First-principles data

A surface O atom (bonded to Si, and to P of the adsorbate; 0.6 Å below the adsorbate-free surface's top heavy atom; one of 2 alike) beside the adsorbed product of the step O-H* + O-POCl2* → (O)2POCl* + HCl (earlier: POCl3 binds at O-H and loses Cl as HCl) on OH-terminated amorphous SiO2 (4.1 OH nm⁻²) (coverage 0.69 per nm²) was studied in r2SCAN ΔSCF on r2SCAN+rVV10 geometries (remark: its lab check passed, but had no case like this; one small patch, and a learned potential made the glass; the surface is metastable, as it has a lower form; the product may have lower forms), where its O 1s BE (vs. E_vac of the adsorbate-free surface, one-point calibration to experiment) equals 539.33 eV, its XPS chemical shift of O 1s from the substrate component equals 1.13 eV, its O 1s XPS shift due to initial-state effects, measured from the substrate's own peak equals 1.02 eV and its final-state (screening) contribution to the O 1s binding energy shift from the substrate line equals 0.11 eV.